DFT results

[r²SCAN] Y2AgHgGa4Al2 [C222]: mean distance from Hg to its 8 nearest neighbours = 2.812 Å